Calculated properties

With r²SCAN, we obtain for RbNbNiS3 (P21/m) an interband part of Im ε(ω) at a photon energy of 3 eV of 7.8 and an interband part of Im ε(ω) at a photon energy of 5 eV of 4.6.
Calculations on Ba2AuIn3Sn4 (P-4m2, No. 115) with r²SCAN yield an interband part of Im ε(ω) at a photon energy of 3 eV of 16 and an interband part of Im ε(ω) at a photon energy of 5 eV of 4.9.
Calculations on NiPdSi2 (P21/m, No. 11) with r²SCAN yield an interband part of Im ε(ω) at a photon energy of 3 eV of 15 and an interband part of Im ε(ω) at a photon energy of 5 eV of 11.
With r²SCAN, we obtain for YNi5Sn2 (Immm) an interband part of Im ε(ω) at a photon energy of 0.5 eV of 93, an interband part of Im ε(ω) at a photon energy of 0.75 eV of 66, an interband part of Im ε(ω) at a photon energy of 1 eV of 41, an interband part of Im ε(ω) at a photon energy of 1.25 eV of 29, an interband part of Im ε(ω) at a photon energy of 1.5 eV of 21 and an interband part of Im ε(ω) at a photon energy of 2 eV of 12.
Calculations on LuPd3 (Pm-3m, No. 221) with r²SCAN yield an interband part of Im ε(ω) at a photon energy of 0.5 eV of 3.3, an interband part of Im ε(ω) at a photon energy of 0.75 eV of 8.5, an interband part of Im ε(ω) at a photon energy of 1 eV of 11, an interband part of Im ε(ω) at a photon energy of 1.25 eV of 4.2, an interband part of Im ε(ω) at a photon energy of 1.5 eV of 9.1 and an interband part of Im ε(ω) at a photon energy of 2 eV of 11.
With r²SCAN, we obtain for Ba3ZnIn2 (Cmmm, No. 65) an interband part of Im ε(ω) at a photon energy of 0.5 eV of 64, an interband part of Im ε(ω) at a photon energy of 0.75 eV of 37, an interband part of Im ε(ω) at a photon energy of 1 eV of 23, an interband part of Im ε(ω) at a photon energy of 1.25 eV of 19, an interband part of Im ε(ω) at a photon energy of 1.5 eV of 19 and an interband part of Im ε(ω) at a photon energy of 2 eV of 15.
Calculations on YbNi5 (P6/mmm, No. 191) with r²SCAN yield an interband part of Im ε(ω) at a photon energy of 0.5 eV of 80, an interband part of Im ε(ω) at a photon energy of 0.75 eV of 55, an interband part of Im ε(ω) at a photon energy of 1 eV of 40, an interband part of Im ε(ω) at a photon energy of 1.25 eV of 30, an interband part of Im ε(ω) at a photon energy of 1.5 eV of 26 and an interband part of Im ε(ω) at a photon energy of 2 eV of 20.
Calculations on Li3Ga2 (R-3m, No. 166) with r²SCAN yield an interband part of Im ε(ω) at a photon energy of 3 eV of 20 and an interband part of Im ε(ω) at a photon energy of 5 eV of 4.6.
Calculations on V2MnIr (F-43m) with r²SCAN yield an interband part of Im ε(ω) at a photon energy of 3 eV of 26 and an interband part of Im ε(ω) at a photon energy of 5 eV of 12.
With r²SCAN, we obtain for Mg4AgGa5 (P4/mmm, No. 123) an interband part of Im ε(ω) at a photon energy of 0.5 eV of 99, an interband part of Im ε(ω) at a photon energy of 0.75 eV of 65, an interband part of Im ε(ω) at a photon energy of 1 eV of 31, an interband part of Im ε(ω) at a photon energy of 1.25 eV of 31, an interband part of Im ε(ω) at a photon energy of 1.5 eV of 18 and an interband part of Im ε(ω) at a photon energy of 2 eV of 14.
With r²SCAN, we obtain for Ca3Au7Si4 (C2/m, No. 12) an interband part of Im ε(ω) at a photon energy of 3 eV of 14 and an interband part of Im ε(ω) at a photon energy of 5 eV of 6.1.
With r²SCAN, we obtain for CaPd6In5 (Cmmm, No. 65) an interband part of Im ε(ω) at a photon energy of 0.5 eV of 61, an interband part of Im ε(ω) at a photon energy of 0.75 eV of 48, an interband part of Im ε(ω) at a photon energy of 1 eV of 21, an interband part of Im ε(ω) at a photon energy of 1.25 eV of 10, an interband part of Im ε(ω) at a photon energy of 1.5 eV of 6.3 and an interband part of Im ε(ω) at a photon energy of 2 eV of 8.9.